Computed values

## wurtzite ZnO alloyed with Mg at 66.7% of the cation sites, uniform switching path through layered-hexagonal, (0001) film, ε_biax = -3%, one quasirandom Mg32Zn16O48 cell
r²SCAN results
c-axis spontaneous polarization, half the polarization change on switching: 92.0 μC/cm²

## Mg,O-codoped wurtzite Al0.67Sc0.33N with 4.17% of the cation sites occupied by Mg and 4.17% of the anion sites by O, σ = 0, Al30Sc16Mg2N46O2 SQS (one configuration), homogeneous P reversal, wurtzite → h-BN-like → inverted wurtzite
r²SCAN results
c-axis spontaneous polarization, half the polarization change on switching: 105.4 μC/cm²

## wurtzite-structure AlN alloyed with Sc at 16.7% cation-site occupancy, Sc atoms filling entire columns along c, zero stress, Al40Sc8N48 supercell, homogeneous polarization switching via the layered hexagonal phase
r2SCAN+rVV10 results
c-axis spontaneous polarization, half the polarization change on switching: 122.4 μC/cm²
mean anion displacement relative to the cations: 1.120 Å
effective anion charge averaged over the switching path: -2.98 e

## wurtzite AlN alloyed with Gd at 33.3% of the cation sites, σ = 0, Al32Gd16N48 SQS (one configuration), homogeneous P reversal, wurtzite → h-BN-like → inverted wurtzite
r2SCAN+rVV10 results
c-axis spontaneous polarization, half the polarization change on switching: 108.2 μC/cm²
mean anion displacement relative to the cations: 1.154 Å
effective anion charge averaged over the switching path: -2.98 e